Compound & Method & Shortest bond from adsorbate C to surface Ru [Å] & Shortest bond from adsorbate O to surface Ru [Å] & Shortest bond from adsorbate H to surface Ru [Å] & Longest C-C bond length within the adsorbate [Å] & Longest C-H bond length within the adsorbate [Å] & C-O bond length within the adsorbate [Å] \\
\hline
CHCHC(O)CHC on Ru(0001) & rev-vdW-DF2 & 2.01 & 2.16 & 2.00 & 1.47 & 1.16 & 1.31 \\